Calculated properties

With PBEsol, we obtain for the neutral Ir_P defect in BaIr2P2 (I4/mmm) (25 atoms per supercell) a density of states within about 0.4 eV of the Fermi energy of 0.336 states/eV per atom.
With PBEsol, we obtain for an isolated sheet of NbWS2Te2 a density of states within about 0.4 eV of the Fermi energy of 0.660 states/eV per atom.
Calculations on the neutral V_Hf defect (next to 2 Hf, 10 Si and 2 Ta) in Hf3TaSi8 (C222) (24 atoms per supercell) with LAK yield a density of states within about 0.4 eV of the Fermi energy of 0.306 states/eV per atom.
With PBE, we obtain for the O_N defect in Ti2InN (P6_3/mmc) (1 in every 8 substituted) a density of states within about 0.4 eV of the Fermi energy of 0.525 states/eV per atom.
With PBEsol, we obtain for the neutral Hf_Ti defect in Ti2HfCN2 (I4/mmm) (30 atoms per supercell) a density of states within about 0.4 eV of the Fermi energy of 0.338 states/eV per atom.
With LDA, we obtain for VMoS2Te2 (P-6m2) (remark: doubtful) a density of states within about 0.4 eV of the Fermi energy of 0.542 states/eV per atom.
Calculations on the neutral V_Si defect (next to 3 Ge, 2 Si, 1 Ta and 4 W) in Ta2W3Ge5Si5 (Cm) (45 atoms per supercell) with r2SCAN yield a density of states within about 0.4 eV of the Fermi energy of 0.250 states/eV per atom.
With WC, we obtain for VMoCo2Ni2 (C2) a density of states within about 0.4 eV of the Fermi energy of 1.181 states/eV per atom.
With optB88-vdW, we obtain for YB6 (yttrium hexaboride) (Pm-3m) a density of states within about 0.4 eV of the Fermi energy of 0.122 states/eV per atom.
With r2SCAN, we obtain for the In_Pd defect in Pt2Pd2GeSn (Pmmm) (25% In substitution) a density of states within about 0.4 eV of the Fermi energy of 0.364 states/eV per atom.
Calculations on Zn substituting for Fe in L12 Pd3Fe (Pm-3m) (1 in 8) with PBE yield a density of states within about 0.4 eV of the Fermi energy of 0.983 states/eV per atom, an electron spin polarization in an energy window around EF of -39.45 %, a M_tot per cell of 29.27 μ_B and a largest on-site spin moment of 3.257 μ_B.
Calculations on rock-salt zirconium carbide (Fm-3m) with r2SCAN yield a density of states within about 0.4 eV of the Fermi energy of 0.135 states/eV per atom, a shear modulus (VRH average) of 172.2 GPa, a Young's modulus (Voigt–Reuss–Hill average) of 413.7 GPa, an elastic stiffness c11 of 472.4 GPa, an elastic stiffness c12 of 110.1 GPa and an elastic stiffness c44 of 166.5 GPa. As measured, ZrC (Fm-3m) has a shear modulus of 165 GPa (NaCl type), a Young's modulus of 414 GPa (cubic), a C11 of 472 GPa (rock salt, single crystal), a C12 of 98.7 GPa (cubic, single crystal, 298 K) and a C44 of 159.3 GPa (cubic, single crystal, 298 K).
With PBEsol, we obtain for a neutral Pd interstitial in Pd (Fm-3m) (27-atom cell) (remark: doubtful) a density of states within about 0.4 eV of the Fermi energy of 1.492 states/eV per atom.
With r2SCAN, we obtain for Pb4Si4C5Ge3 (Pm) a density of states within about 0.4 eV of the Fermi energy of 0.190 states/eV per atom.
Calculations on Au substituting for Pt (next to 5 In and 3 Mg) in MgPt2In3 (R3m) (1 in 8) with PBE yield a density of states within about 0.4 eV of the Fermi energy of 0.384 states/eV per atom.
With r2SCAN, we obtain for a neutral Si vacancy (site 2 of 8) in TiPt7Si8 (Pm) (32-atom cell) a density of states within about 0.4 eV of the Fermi energy of 0.316 states/eV per atom.
Calculations on the Co_Pd defect in PtPdSi2 (Pmn2_1) (25% Co substitution) with r2SCAN yield a density of states within about 0.4 eV of the Fermi energy of 0.246 states/eV per atom.
With MS2, we obtain for the Ta_V defect in KNaVF6 (F-43m) (1 in every 4 substituted) (remark: doubtful) a density of states within about 0.4 eV of the Fermi energy of 0.213 states/eV per atom and an electron spin polarization in an energy window around EF of 99.92 %.
Calculations on AuInSn (Amm2) with optB88-vdW yield a density of states within about 0.4 eV of the Fermi energy of 0.390 states/eV per atom.
With r2SCAN, we obtain for the neutral V_P defect in B3N2P (P3m1) (24 atoms per supercell) a density of states within about 0.4 eV of the Fermi energy of 0.133 states/eV per atom.
Calculations on the Ga_Si defect (8-fold site) in C49-titanium disilicide (doped with 4.17% gallium and biaxially strained by +1.5% in the (010) plane) with LDA yield a density of states within about 0.4 eV of the Fermi energy of 0.296 states/eV per atom.
Calculations on Al substituting for Si (site 2 of 2) in Pd2Si (P-62m) (11.1% Al) with PBEsol yield a density of states within about 0.4 eV of the Fermi energy of 0.243 states/eV per atom.
Calculations on the Cd_In defect (site 3 of 5) in La3In8Pb (Pmmm) (6.25% Cd substitution) with LAK (remark: doubtful) yield a density of states within about 0.4 eV of the Fermi energy of 0.444 states/eV per atom.
With PBE, we obtain for Ni7Si4 (P-6m2) (remark: doubtful: the average over energy may be far from the value at the Fermi level itself, and can even change the other way) a density of states within about 0.4 eV of the Fermi energy of 0.504 states/eV per atom.
With PBEsol, we obtain for the K_Sr defect in SrGa2 (strontium digallide) (P6/mmm) (1 in every 8 substituted) a density of states within about 0.4 eV of the Fermi energy of 0.475 states/eV per atom.
Calculations on Pt4GeSi3 (Pm) with PBEsol yield a density of states within about 0.4 eV of the Fermi energy of 0.263 states/eV per atom.
Calculations on the neutral N_As defect in Ga3AlN3As (P3m1) (32 atoms per supercell) with PBE yield a density of states within about 0.4 eV of the Fermi energy of 0.095 states/eV per atom.
Calculations on the Pt_Ru defect in RuNiSi4 (P4/mmm) (1 in every 4 substituted) with r2SCAN yield a density of states within about 0.4 eV of the Fermi energy of 0.267 states/eV per atom.
Calculations on Zr2In3Al3 (P-4m2) with PBEsol yield a density of states within about 0.4 eV of the Fermi energy of 0.487 states/eV per atom.
Calculations on the Al_Ge defect (site 2 of 3) in Ge3Bi2Te6 (Cm) (1 in every 9 substituted) with rVV10 yield a density of states within about 0.4 eV of the Fermi energy of 0.229 states/eV per atom.
Calculations on the In_Pd defect (next to 6 Pd and 6 Pt) in Pt5Pd3 (P2/m) (16.7% In substitution) with TPSS (remark: doubtful) yield a density of states within about 0.4 eV of the Fermi energy of 1.201 states/eV per atom.
With r2SCAN+rVV10, we obtain for a neutral Ge vacancy (site 1 of 5) in Ge7C (C2/m) (32-atom cell) a density of states within about 0.4 eV of the Fermi energy of 0.150 states/eV per atom.